Computed values

## ordered CdSe0.25S0.75 in Pmn21
r²SCAN+rVV10 results
lightest principal electron mass: 0.14 m_e
largest principal value of the conduction-band effective mass tensor: 0.15 m_e
energy of the next band above the CBM at the same k-point, relative to the CBM: 1.58 eV
smallest vertical gap to the next band up among states near the conduction band edge: 1.49 eV
energy of the lowest opposite-spin conduction state above the conduction band minimum: 0.00 eV
minimum eigenvalue of the hole effective-mass tensor: 1.04 m_e

## Sr4Ti3O10 in I4/mmm
r²SCAN results
lightest principal electron mass: 0.45 m_e
energy of the next band above the CBM at the same k-point, relative to the CBM: 0.02 eV
smallest vertical gap to the next band up among states near the conduction band edge: 0.01 eV
energy of the lowest opposite-spin conduction state above the conduction band minimum: 0.00 eV
minimum eigenvalue of the hole effective-mass tensor: 1.91 m_e
m_h* along the heaviest direction: 7.05 m_e

## wurtzite-derived Zn2PN3
r²SCAN results
lightest principal electron mass: 0.31 m_e
largest principal value of the conduction-band effective mass tensor: 0.38 m_e
energy of the next band above the CBM at the same k-point, relative to the CBM: 2.01 eV
smallest vertical gap to the next band up among states near the conduction band edge: 1.92 eV
energy of the lowest opposite-spin conduction state above the conduction band minimum: 0.00 eV
minimum eigenvalue of the hole effective-mass tensor: 0.65 m_e

## chalcopyrite CuBSe2 in I-42d
a calculation of effective masses (r²SCAN on HSE06's structure, without spin-orbit coupling) results
lightest principal electron mass: 0.37 m_e
largest principal value of the conduction-band effective mass tensor: 0.65 m_e
electron DOS mass: 0.44 m_e
energy of the next band above the CBM at the same k-point, relative to the CBM: 0.64 eV
smallest vertical gap to the next band up among states near the conduction band edge: 0.64 eV
energy of the lowest opposite-spin conduction state above the conduction band minimum: 0.00 eV

## Ba16HgMn7I48 in P-1
r²SCAN+U+rVV10 results
lightest principal electron mass: 37.11 m_e
energy of the next band above the CBM at the same k-point, relative to the CBM: 1.43 eV
smallest vertical gap to the next band up among states near the conduction band edge: 1.32 eV
energy of the lowest opposite-spin conduction state above the conduction band minimum: 0.00 eV
minimum eigenvalue of the hole effective-mass tensor: 4.02 m_e
m_h* along the heaviest direction: 32 m_e

## Y18Cu6TiSi5S42 in R3
r²SCAN results
lightest principal electron mass: 13.61 m_e
largest principal value of the conduction-band effective mass tensor: 21.92 m_e
energy of the next band above the CBM at the same k-point, relative to the CBM: 0.05 eV
smallest vertical gap to the next band up among states near the conduction band edge: 0.00 eV
energy of the lowest opposite-spin conduction state above the conduction band minimum: 0.00 eV
minimum eigenvalue of the hole effective-mass tensor: 1.26 m_e

## MgBeTe2 in I-42d
r²SCAN results
lightest principal electron mass: 0.34 m_e
largest principal value of the conduction-band effective mass tensor: 0.56 m_e
energy of the next band above the CBM at the same k-point, relative to the CBM: 0.78 eV
smallest vertical gap to the next band up among states near the conduction band edge: 0.74 eV
energy of the lowest opposite-spin conduction state above the conduction band minimum: 0.00 eV
minimum eigenvalue of the hole effective-mass tensor: 0.63 m_e

## InSbSe in Pnma
r²SCAN+rVV10 results
lightest principal electron mass: 0.14 m_e
largest principal value of the conduction-band effective mass tensor: 0.28 m_e
energy of the next band above the CBM at the same k-point, relative to the CBM: 0.43 eV
smallest vertical gap to the next band up among states near the conduction band edge: 0.28 eV
energy of the lowest opposite-spin conduction state above the conduction band minimum: 0.00 eV
minimum eigenvalue of the hole effective-mass tensor: 0.50 m_e

## Mg8Ge8As12P3N in C2
r²SCAN results
lightest principal electron mass: 0.18 m_e
largest principal value of the conduction-band effective mass tensor: 0.27 m_e
energy of the next band above the CBM at the same k-point, relative to the CBM: 0.46 eV
smallest vertical gap to the next band up among states near the conduction band edge: 0.38 eV
energy of the lowest opposite-spin conduction state above the conduction band minimum: 0.00 eV
minimum eigenvalue of the hole effective-mass tensor: 0.37 m_e

## Ti3SnO8 in Immm
r²SCAN results
lightest principal electron mass: 0.73 m_e
largest principal value of the conduction-band effective mass tensor: 5.96 m_e
energy of the next band above the CBM at the same k-point, relative to the CBM: 0.57 eV
smallest vertical gap to the next band up among states near the conduction band edge: 0.15 eV
energy of the lowest opposite-spin conduction state above the conduction band minimum: 0.00 eV
minimum eigenvalue of the hole effective-mass tensor: 1.63 m_e

## BaGe4O9 in P321
r²SCAN results
lightest principal electron mass: 0.38 m_e
largest principal value of the conduction-band effective mass tensor: 0.40 m_e
energy of the next band above the CBM at the same k-point, relative to the CBM: 1.83 eV
smallest vertical gap to the next band up among states near the conduction band edge: 1.57 eV
energy of the lowest opposite-spin conduction state above the conduction band minimum: 0.00 eV
minimum eigenvalue of the hole effective-mass tensor: 1.72 m_e

## LiGe2N3 in Cmc21
r²SCAN results
lightest principal electron mass: 0.27 m_e
largest principal value of the conduction-band effective mass tensor: 0.36 m_e
energy of the next band above the CBM at the same k-point, relative to the CBM: 1.97 eV
smallest vertical gap to the next band up among states near the conduction band edge: 1.86 eV
energy of the lowest opposite-spin conduction state above the conduction band minimum: 0.00 eV
minimum eigenvalue of the hole effective-mass tensor: 1.16 m_e